At the HSE12s level, SrAu₂GeS₂Se₂ (P2₁2₁2, no. 18) (P21212 site ordering, fraction of unlike pairs = 54%) (remark: doubtful: it includes the strain energy of another functional's geometry) shows a total-energy difference E − E(ordered C2) of -1.575 meV per atom.
At the SG4 level, Li2Al2SeS3 (P1) (P1 order with 58% unlike pairs) (remark: doubtful: it includes the strain energy of another functional's geometry) shows a total-energy difference E − E(ordered C2) of 75.56 meV per atom.
At the r2SCAN level, MgCdZnSe₂S (P1, no. 1) (P1 site ordering, fraction of unlike pairs = 50%) shows a total-energy difference E − E(ordered C2) of -0.135 meV per atom.
At the LDA level, B5P2AsSb2 (P1) (P1 order with 44% unlike pairs) (remark: doubtful: it includes the strain energy of another functional's geometry) shows a total-energy difference E − E(ordered C2) of 7.801 meV per atom.
According to r2SCAN, Zn₂SnPbAs₂Sb₂ (Ama2, no. 40) has a total-energy difference E − E(ordered C2) of 10.36 meV per atom.
At the B3LYP level, Ga₂Al₂PSb₃ (P1, no. 1) (P1 site ordering, fraction of unlike pairs = 50%) (remark: doubtful: it includes the strain energy of another functional's geometry) shows a total-energy difference E − E(ordered C2) of -0.001 meV per atom.
According to HSE06, Hg₂Sn₂AsSb₃ (Fmm2, no. 42) (remark: doubtful: it includes the strain energy of another functional's geometry) has a total-energy difference E − E(ordered C2) of 17.51 meV per atom.
At the r2SCAN level, Cu₂CdSnS₂Se₂ (P1, no. 1) (P1 site ordering, fraction of unlike pairs = 50%) shows a total-energy difference E − E(ordered C2) of 16.33 meV per atom.